Calculated properties

formula & symmetry & system & theory & MLIP adsorption energy of H$_2$O at the MLIP-relaxed geometry, without DFT relaxation [eV] & MLIP adsorption energy of NH$_3$ at the MLIP-relaxed geometry, without DFT relaxation [eV] & H$_2$O adsorption energy minus NH$_3$ adsorption energy from a machine learning potential on its own optimised structure without DFT reoptimisation [eV] \\
\hline
LaCu$_3$Ni$_4$O$_{12}$ & Im-3, No. 204 & (110) surface plane, slab: large & learned potential, on a structure that it relaxed and DFT didn't & -1.19 & -1.36 & 0.17 \\